Simulation summary

Calculations on Ta3Nb5N8 [P-6m2] with HSE06 yield a mean density of states in a window of roughly ±0.4 eV centred on EF of 0.140 states/eV per atom. Experimentally, Y2O3 (cubic, Ia-3) has a mean surface energy of 1.66 J/m² (surface enthalpy). With HSE06, we obtain for Gd2S3-type yttrium oxide (001) (6.4 Å thick film) a γ_surf of 1.37 J m⁻².